Simulation summary

Crystal & Symmetry & Case & Functional & Remark & ΔH$_f$ [eV/atom] \\
\hline
Cd$_2$PbRbCsSe$_4$ & Cm & - & rSCAN & doubtful: it includes the strain energy of another functional's geometry & -0.97 \\
NiZnAu$_{12}$Nb$_2$ & I4/mmm & - & optB88-vdW & doubtful: it includes the strain energy of another functional's geometry & 0.10 \\
Sn$_2$Hg$_2$Ag$_4$SeS$_7$ & P1 & - & LDA & doubtful: it includes the strain energy of another functional's geometry & -0.32 \\
CuAg$_5$ & P4/mmm & - & HSE06 & doubtful: it includes the strain energy of another functional's geometry & 0.03 \\
AlGa$_5$PNAs$_4$ & Cm & - & AM05 & doubtful: it includes the strain energy of another functional's geometry & -0.29 \\
NbZrCN & P4mm & - & r2SCAN+D3(BJ)-ATM & doubtful: it includes the strain energy of another functional's geometry & -1.24 \\
HfPo & P6$_3$/mmc & - & PBEsol & - & -0.19 \\
MoNbN & P4/nmm & - & HSE06 & doubtful: it includes the strain energy of another functional's geometry & -0.86 \\
HfCa$_6$Se$_8$ & Fm$\bar{3}$m & - & PBEsol & - & -1.89 \\
Ba2Cu3NiP8 & P-4m2 & - & SOGGA & - & -0.56 \\
La10ZnAgPb6 & P-31m & - & SevenNet-0 (machine-learned potential) & - & -0.56 \\
Al$_8$Cu$_3$Co$_3$Ni$_2$ & Amm2 & - & MACE-MPA-0 (machine-learned potential) & - & -0.47 \\
PbGe$_3$Te$_{12}$ & I4/mmm & - & r2SCAN & - & 0.02 \\
LaCuIn2 & Cmcm & - & PBEsol & - & -0.39 \\
Y$_4$N$_2$STe$_2$ & C2/m & - & HSE06 & - & -1.90 \\
Ir$_{2}$BiSbSe$_{2}$ & P2$_{1}$, no. 4 & - & BLYP & doubtful: it includes the strain energy of another functional's geometry & -0.11 \\
Cu$_5$Rh$_4$ & I4/mmm & - & SOGGA & doubtful: it includes the strain energy of another functional's geometry & 0.09 \\
PbCa$_2$Br$_6$ & P$\bar{3}$1m & - & HSE06 & - & -1.86 \\
Sc$_2$O$_2$ClBr & Pmm2 & freestanding sheet, 1 ML & N12 & doubtful: it includes the strain energy of another functional's geometry & -2.81 \\
GaAuTe$_2$ & I$\bar{4}$2d & - & HSE06 & - & -0.33 \\
Ga$_2$In$_5$N$_7$ & I$\bar{4}$m2 & - & PET-OMat-S (machine-learned potential) & - & -0.08 \\
SrMg4 & I4/m & - & rev-vdW-DF2 & doubtful: it includes the strain energy of another functional's geometry & -0.04 \\
PdSc$_3$Ge$_3$ & C2/m & - & MACE-MPA-0 (machine-learned potential) & - & -0.86 \\
AlZnPd$_2$Sr & I$\bar{4}$m2 & - & PET-OMat-S (machine-learned potential) & - & -0.63 \\